DFT results

formula & symmetry & theory & B0 [GPa] \\
\hline
WMoSi4 & Cmmm, no. 65 & PET-MAD-S 1.6 (machine-learned potential) & 197 \\